oxidation of SiH(SiH$_3$)$_2$-H at its Si-H bond by H$_2$O$_2$ with added HF in aqueous solution (cluster model of Si), one-step oxidation by 1 molar preassociated etchant with 3 added explicit waters
functional: r²SCAN-D4/SMD//B3LYP-D4
remark: this method missed its lab check; another saddle is lower in this method
Gibbs energy barrier at 25 °C (largest rise from the reactants or any minimum reached first): 103.6 kJ/mol
log10 of the Eyring rate per bond in s⁻¹ (25 °C, 1 mol/L of preassociated etchant): -5.3

SiH$_2$(OH)–GeH$_3$ + H2O (aqueous Si–Ge cleavage assisted by H$_3$PO$_4$, SiGe cluster model), microsolvated by 3 extra waters, 1 mol/L etchant, associative route, not the most favorable path found
functional: PBE0-D3(BJ)/SMD//B3LYP-D4
remark: this method missed its lab check; ωB97M-V's barriers for Ge and SiGe are far above those from measured etch rates
Gibbs energy barrier at 25 °C (largest rise from the reactants or any minimum reached first): 101.0 kJ/mol

the aqueous cleavage of the Si-Si bond of SiH2-Si on an edge of a ten-atom cage cut from silicon and capped with H, as on a (100) face (a cluster model of silicon) by acid hydrolysis with H3O⁺, 3 further explicit waters, etchant at 1 mol/L, direct path with no adduct
functional: r²SCAN-D4/SMD//B3LYP-D4
remark: this method missed its lab check; probably too high, as the hydronium must stay beside the bond
Gibbs energy barrier at 25 °C (largest rise from the reactants or any minimum reached first): 166.2 kJ/mol
log10 of the Eyring rate per bond in s⁻¹ (25 °C, 1 mol/L of etchant): -16.3

H$_3$PO$_4$-induced Al–O bond scission in Al(OH)$_2$(H$_2$O)-OSi(OH)$_3$ (a cluster representing aluminum silicate) in water, +3 explicit H₂O, c(etchant) = 1 mol/L, metal first coordinates the entering group, alternative to the most favorable path found
functional: ωB97M-V/SMD//B3LYP-D4
remark: this method missed its lab check; the metal has fewer neighbors than in many solids, so may react far more easily than its film; the metal may hold too few waters; ωB97M-V's barriers on metals are below measured ones; forms with a further bridge, which can be much lower, were left out
Gibbs energy barrier at 25 °C (largest rise from the reactants or any minimum reached first): 45.9 kJ/mol

In–O bond cleavage in In(OH)$_2$(H$_2$O)-OIn(OH)$_2$(H$_2$O) (In$_2$O$_3$ cluster model) by two HF molecules in aqueous solution, microsolvated by 3 additional H2O, c(preassociated etchant) = 1 mol/L, entering ligand first adds to the metal center
functional: PBE0-D3(BJ)/SMD//B3LYP-D4
remark: this method missed its lab check; the metal has fewer neighbors than in many solids, so may react far more easily than its film; the metal may hold too few waters; ωB97M-V's barriers on metals are below measured ones; forms with a further bridge, which can be much lower, were left out
Gibbs energy barrier at 25 °C (largest rise from the reactants or any minimum reached first): 36.8 kJ/mol
log10 of the Eyring rate per bond in s⁻¹ (25 °C, 1 mol/L of preassociated etchant): 6.4

H$_2$O$_2$-driven scission of the Hf–O bond of Hf(OH)$_3$–OZr(OH)$_3$, a cluster model of doped or mixed HfO$_2$, in aqueous solution without O–O scission, +3 explicit H₂O, c(etchant) = 1 mol/L, metal first coordinates the entering group, alternative to the most favorable path found
functional: r²SCAN-D4/SMD//B3LYP-D4
remark: this method missed its lab check; the metal has fewer neighbors than in many solids, so may react far more easily than its film; the metal may hold too few waters; ωB97M-V's barriers on metals are below measured ones; forms with a further bridge, which can be much lower, were left out
Gibbs energy barrier at 25 °C (largest rise from the reactants or any minimum reached first): 54.7 kJ/mol

Ti–N hydrolysis step in wet etching of surface-oxidized titanium nitride by pure water (TiF$_3$-NHTi(OH)$_3$ cluster), 3 extra explicit H2O, pure water, hydrolysis reaction
functional: r²SCAN-D4/SMD//B3LYP-D4
remark: this method missed its lab check; the metal has fewer neighbors than in many solids, so may react far more easily than its film; the metal may hold too few waters; ωB97M-V's barriers on metals are below measured ones; forms with a further bridge, which can be much lower, were left out
Gibbs energy barrier at 25 °C (largest rise from the reactants or any minimum reached first): 30.0 kJ/mol
log10 of the Eyring rate per bond in s⁻¹ (25 °C, in pure water): 7.5

aqueous cleavage of the Hf-O bond of Hf(OH)3-OAl(OH)2(H2O) (a cluster model of doped or mixed HfO2) by F⁻, 3 additional explicit H₂O, etchant at 1 mol L⁻¹, path starting with binding of the new group at the metal center
functional: ωB97M-V/SMD//B3LYP-D4
remark: this method missed its lab check; the metal has fewer neighbors than in many solids, so may react far more easily than its film; the metal may hold too few waters; ωB97M-V's barriers on metals are below measured ones; forms with a further bridge, which can be much lower, were left out
Gibbs energy barrier at 25 °C (largest rise from the reactants or any minimum reached first): 49.4 kJ/mol
log10 of the Eyring rate per bond in s⁻¹ (25 °C, 1 mol/L of etchant): 4.1

the aqueous cleavage of the Ga-O bond of Ga(OH)2(H2O)-OSn(OH)3 (a cluster model of an oxide of In, Ga, Zn or Sn, such as IGZO or ITO) by HF, 3 further explicit waters, etchant at 1 mol/L, a path on which the metal first binds the new group
functional: LC-ωPBE-D3(BJ)/SMD//B3LYP-D4
remark: this method missed its lab check; the metal has fewer neighbors than in many solids, so may react far more easily than its film; the metal may hold too few waters; ωB97M-V's barriers on metals are below measured ones; forms with a further bridge, which can be much lower, were left out
Gibbs energy barrier at 25 °C (largest rise from the reactants or any minimum reached first): 30.6 kJ/mol
log10 of the Eyring rate per bond in s⁻¹ (25 °C, 1 mol/L of etchant): 7.4

OH⁻-induced Si–Si cleavage of SiH(SiH$_3$)$_2$-SiH$_3$ in water (cluster model for Si), 6 added explicit waters, c(etchant) = 1 mol/L, along the associative path
functional: PBE0-D3(BJ)/SMD//B3LYP-D4
remark: this method missed its lab check
Gibbs energy barrier at 25 °C (largest rise from the reactants or any minimum reached first): 64.3 kJ/mol
log10 of the Eyring rate per bond in s⁻¹ (25 °C, 1 mol/L of etchant): 1.5

rupture of the Si–N linkage upon HF$_2$⁻ attack on Si(NH$_2$)$_2$F–NHSiH$_3$ (a molecular model of silicon nitride) in aqueous media, 6 added explicit waters, c(etchant) = 1 mol/L, along the associative path
functional: LC-ωPBE-D3(BJ)/SMD//B3LYP-D4
remark: this method missed its lab check; probably overstates the barrier, as another protonated group would leave first; another path, with a much lower barrier, may be taken instead; ωB97M-V's Si-N barriers are far below those from measured etch rates
Gibbs energy barrier at 25 °C (largest rise from the reactants or any minimum reached first, even off the path): 59.3 kJ/mol
log10 of the Eyring rate per bond in s⁻¹ (25 °C, 1 mol/L of etchant): 2.4

the aqueous cleavage of the Si-O bond of Si(OH)2F-OSiH3 (a cluster model of SiO2) by two HF, 3 further explicit waters, etchant at 1 mol/L, its parts already together, a second alternative to the lowest path found, associative path
functional: PBE0-D3(BJ)/SMD//B3LYP-D4
remark: this method missed its lab check
Gibbs energy barrier at 25 °C (largest rise from the reactants or any minimum reached first): 53.7 kJ/mol

Zn(OH)(H$_2$O)$_2$-OGa(OH)$_2$(H$_2$O) + HF$_2$⁻ reaction in water (Zn-O cleavage, cluster model of In, Ga, Zn or Sn oxide, e.g. IGZO, ITO), +3 explicit H₂O, c(etchant) = 1 mol/L, metal first coordinates the entering group, alternative to the most favorable path found
functional: ωB97M-V/SMD//B3LYP-D4
remark: this method missed its lab check; the metal has fewer neighbors than in many solids, so may react far more easily than its film; the metal may hold too few waters; ωB97M-V's barriers on metals are below measured ones; forms with a further bridge, which can be much lower, were left out
Gibbs energy barrier at 25 °C (largest rise from the reactants or any minimum reached first): 37.3 kJ/mol

Ge-Si bond oxidation in an aqueous medium with H$_2$O$_2$ as the oxidizing agent (SiGe represented by a Ge(SiH$_3$)(OH)$_2$-SiH$_3$ cluster), with 6 more explicit water molecules and 1 mol dm⁻³ etchant, oxidation in more than one step, not the most favourable route found
functional: LC-ωPBE-D3(BJ)/SMD//B3LYP-D4
remark: this method missed its lab check; rough, as a constrained structure stands in for a saddle; ωB97M-V's barriers for Ge and SiGe are far above those from measured etch rates
Gibbs energy barrier at 25 °C (largest rise from the reactants or any minimum reached first): 105.7 kJ/mol

Si(OH)$_3$-OH + OH⁻ in water (Si-O bond cleavage), 2 added explicit waters, c(etchant) = 1 mol/L, along the associative path
functional: ωB97M-V/C-PCM//B3LYP-D4
remark: this method missed its lab check
Gibbs energy barrier at 25 °C (largest rise from the reactants or any minimum reached first): 44.0 kJ/mol
log10 of the Eyring rate per bond in s⁻¹ (25 °C, 1 mol/L of etchant): 5.1

H$_3$PO$_4$-induced splitting of the Si–N bond in a water-solvated silicon nitride cluster (SiF$_3$-NHSiH$_3$), 6 added explicit waters, c(etchant) = 1 mol/L, along the associative path
functional: r²SCAN-D4/SMD//B3LYP-D4
remark: this method missed its lab check; ωB97M-V's Si-N barriers are far below those from measured etch rates
Gibbs energy barrier at 25 °C (largest rise from the reactants or any minimum reached first): 40.0 kJ/mol
log10 of the Eyring rate per bond in s⁻¹ (25 °C, 1 mol/L of etchant): 5.8

hydrolysis of the Si–H bond of the silicon cluster model Si(SiH$_3$)$_3$-H in water, cluster-continuum, 1 added explicit waters, pure H2O, direct pathway without adduct intermediate
functional: ωB97M-V/SMD//B3LYP-D4
remark: this method missed its lab check
Gibbs energy barrier at 25 °C (largest rise from the reactants or any minimum reached first): 175.2 kJ/mol
log10 of the Eyring rate per bond in s⁻¹ (25 °C, in pure water): -17.9

the aqueous cleavage of the Si-O bond of Si(OH)3-OSiH3 (a cluster model of SiO2) by H3PO4, 4 further explicit waters, etchant at 1 mol/L, an alternative to the lowest path found, associative path
functional: ωB97M-V/C-PCM//B3LYP-D4
remark: this method missed its lab check
Gibbs energy barrier at 25 °C (largest rise from the reactants or any minimum reached first): 73.7 kJ/mol

H$_3$PO$_4$ attack on a Si(OSiH$_3$)(OH)$_2$-OSiH$_3$ cluster representing SiO$_2$ with Si–O bond rupture in aqueous medium, microsolvated with 1 extra explicit H₂O, c(etchant) = 1 mol L⁻¹, associative mechanism, an alternative to the lowest path found
functional: ωB97M-V/SMD//B3LYP-D4
remark: this method missed its lab check; a structure keeps a stray imaginary mode
Gibbs energy barrier at 25 °C (largest rise from the reactants or any minimum reached first): 82.2 kJ/mol

the aqueous cleavage of the Ta-O bond of TaO(OH)2-OTaO(OH)2 (a cluster model of Ta2O5) by HF2⁻, 1 further explicit water, etchant at 1 mol/L, a path on which the metal first binds the new group
functional: r²SCAN-D4/SMD//B3LYP-D4
remark: this method missed its lab check; the metal has fewer neighbors than in many solids, so may react far more easily than its film; the metal may hold too few waters; with so few waters the barrier may be far off; ωB97M-V's barriers on metals are below measured ones; forms with a further bridge, which can be much lower, were left out
Gibbs energy barrier at 25 °C (largest rise from the reactants or any minimum reached first): 58.1 kJ/mol
log10 of the Eyring rate per bond in s⁻¹ (25 °C, 1 mol/L of etchant): 2.6

the aqueous cleavage of the Si-O bond of SiF3-OGe(OH)3 (a cluster model of SiGe's oxide) by H3PO4, 3 further explicit waters, etchant at 1 mol/L, an alternative to the lowest path found, associative path
functional: LC-ωPBE-D3(BJ)/SMD//B3LYP-D4
remark: this method missed its lab check
Gibbs energy barrier at 25 °C (largest rise from the reactants or any minimum reached first): 61.2 kJ/mol

Si–Si cleavage step in silicon wet etching by aqueous OH⁻ with N(CH$_3$)$_4$⁺ (cluster model SiH(SiH$_3$)(OH)-SiH$_3$), 1 M pre-complexed etchant, +3 explicit H2O, associative route
functional: PBE0-D3(BJ)/SMD//B3LYP-D4
remark: this method missed its lab check
Gibbs energy barrier at 25 °C (largest rise from the reactants or any minimum reached first): 57.9 kJ/mol
log10 of the Eyring rate per bond in s⁻¹ (25 °C, 1 mol/L of preassociated etchant): 2.7

Si–N bond cleavage in water of the SiON model cluster Si(OSiH$_3$)$_3$–NHSiH$_3$ by HF with added HCl, 1 M pre-complexed etchant, +3 explicit H2O, associative route
functional: PBE0-D3(BJ)/SMD//B3LYP-D4
remark: this method missed its lab check; ωB97M-V's Si-N barriers are far below those from measured etch rates
Gibbs energy barrier at 25 °C (largest rise from the reactants or any minimum reached first): 43.6 kJ/mol
log10 of the Eyring rate per bond in s⁻¹ (25 °C, 1 mol/L of preassociated etchant): 5.2

H$_3$PO$_4$ attack on the Si-O bond of the cluster Si(OH)$_3$-OCH$_3$ representing deposited SiO$_2$, aqueous phase, 3 added explicit waters, c(etchant) = 1 mol/L, along the associative path
functional: LC-ωPBE-D3(BJ)/SMD//B3LYP-D4
remark: this method missed its lab check
Gibbs energy barrier at 25 °C (largest rise from the reactants or any minimum reached first): 63.3 kJ/mol
log10 of the Eyring rate per bond in s⁻¹ (25 °C, 1 mol/L of etchant): 1.7

WO$_2$(OH)-NHWO$_2$OH + H$_3$O⁺ acid hydrolysis reaction (aq, W–N cleavage, cluster model of oxidized W nitride surface), with 3 extra water molecules treated explicitly, 1 mol L⁻¹ etchant, via hydrolysis
functional: PBE0-D3(BJ)/SMD//B3LYP-D4
remark: this method missed its lab check; the metal has fewer neighbors than in many solids, so may react far more easily than its film; the metal may hold too few waters; ωB97M-V's barriers on metals are below measured ones; forms with a further bridge, which can be much lower, were left out
Gibbs energy barrier at 25 °C (largest rise from the reactants or any minimum reached first): 37.4 kJ/mol
log10 of the Eyring rate per bond in s⁻¹ (25 °C, 1 mol/L of etchant): 6.2

the aqueous cleavage of the W-O bond of WO2(OH)-OWO2OH (a cluster model of WO3) by water, 3 further explicit waters, in pure water, hydrolysis
functional: ωB97M-V/SMD//B3LYP-D4
remark: this method missed its lab check; the metal has fewer neighbors than in many solids, so may react far more easily than its film; the metal may hold too few waters; ωB97M-V's barriers on metals are below measured ones; forms with a further bridge, which can be much lower, were left out
Gibbs energy barrier at 25 °C (largest rise from the reactants or any minimum reached first): 35.4 kJ/mol
log10 of the Eyring rate per bond in s⁻¹ (25 °C, in pure water): 6.6

the aqueous cleavage of the Si-O bond of SiH(GeH3)2-OH (a cluster model of SiGe) by HF, 3 further explicit waters, etchant at 1 mol/L, associative path
functional: ωB97M-V/C-PCM//B3LYP-D4
remark: this method missed its lab check
Gibbs energy barrier at 25 °C (largest rise from the reactants or any minimum reached first): 66.5 kJ/mol
log10 of the Eyring rate per bond in s⁻¹ (25 °C, 1 mol/L of etchant): 1.1

aqueous oxidation of the Si-Ge bond of Si(OH)-Ge at a corner of a ten-atom cage cut from silicon and capped with H, as on a (111) face, with Si elsewhere (a cluster model of SiGe) by HO2⁻, explicit solvation by 3 extra waters, 1 molar etchant, oxidation in more than one elementary step
functional: r²SCAN-D4/SMD//B3LYP-D4
remark: this method missed its lab check; ωB97M-V's barriers for Ge and SiGe are far above those from measured etch rates
Gibbs energy barrier at 25 °C (largest rise from the reactants or any minimum reached first): 46.2 kJ/mol
log10 of the Eyring rate per bond in s⁻¹ (25 °C, 1 mol/L of etchant): 4.7

Si–O bond scission in Si(OH)$_3$-OSi(OSiH$_3$)$_3$, a molecular model of SiO$_2$, via acidic hydrolysis with H$_3$O⁺ in water, 3 added explicit waters, c(etchant) = 1 mol/L, along the associative path
functional: r²SCAN-D4/SMD//B3LYP-D4
remark: this method missed its lab check; probably too high, as the hydronium must stay beside the bond
Gibbs energy barrier at 25 °C (largest rise from the reactants or any minimum reached first): 83.4 kJ/mol
log10 of the Eyring rate per bond in s⁻¹ (25 °C, 1 mol/L of etchant): -1.8

aqueous cleavage of the Si-C bond of Si(OH)2-CH2 in the ring Si(OH)2CH2(SiH2CH2) (a cluster model of SiC or SiCO) by HF, 3 further explicit H2O molecules, [etchant] 1 M, other than the lowest path found, dissociative pathway
functional: r²SCAN-D4/SMD//B3LYP-D4
remark: this method missed its lab check; rough, as a constrained structure stands in for a saddle
Gibbs energy barrier at 25 °C (largest rise from the reactants or any minimum reached first): 97.0 kJ/mol

aqueous cleavage of the Si-C bond of the corner unit SiH-CH$_2$ of the Si$_4$(CH$_2$)$_6$ cage, H-terminated at its other corners (cluster model of SiC), by OH⁻, 1 M etchant, +3 explicit H2O, direct reaction, no adduct formed
functional: LC-ωPBE-D3(BJ)/SMD//B3LYP-D4
remark: this method missed its lab check
Gibbs energy barrier at 25 °C (largest rise from the reactants or any minimum reached first): 147.7 kJ/mol
log10 of the Eyring rate per bond in s⁻¹ (25 °C, 1 mol/L of etchant): -13.1

wet-etch step in which aqueous F⁻ breaks the Si-O bond of the SiO$_2$ cluster model Si(OSiH$_3$)F$_2$-OSiH$_3$, microsolvated by 4 extra waters, 1 mol/L etchant, associative route, not the most favorable path found
functional: LC-ωPBE-D3(BJ)/SMD//B3LYP-D4
remark: this method missed its lab check
Gibbs energy barrier at 25 °C (largest rise from the reactants or any minimum reached first): 46.3 kJ/mol